{"compound": "bare, unpassivated amorphous Al₂O₃", "system": "surface Al atom (bonded to H and 3 O; level with the adsorbate-free surface's top heavy atom) beside reacted SiH4 (split into SiH3 (on O) and H (on Al)), adsorbate coverage of 0.90 per nm²", "method": "r2SCAN on r2SCAN+rVV10 geometries", "remark": "one small patch, and a learned potential made the glass; other products may be lower", "Bader charge of Al (ground state) [e]": 2.40, "Bader charge of Al (with the core hole, counting its charge) [e]": 2.72}